First-principles data

[rev-vdW-DF2] reaction Ti(N(CH3)2)Cl* → Ti(N(CH3)2)* + Cl* on Si/Ti-terminated Ti5Si3(0001): length of the breaking Ti-Cl bond in the transition state = 2.90 Å, abs(ν_imag) at the TS, rigid slab = 90 cm^-1, Q_ads^TS (Bader, net) = -0.12 e, zero-point energy correction to the forward activation energy = -0.01 eV
[rev-vdW-DF2] reaction Ti(CH3)Cl3* → Ti(CH3)Cl2* + Cl* on Al-terminated γ-TiAl(110) precovered with 8.8 H per nm², 1.37 nm² cell: length of the breaking Ti-Cl bond in the transition state = 3.36 Å, abs(ν_imag) at the TS, rigid slab = 62 cm^-1, Q_ads^TS (Bader, net) = -1.83 e, zero-point energy correction to the forward activation energy = -0.02 eV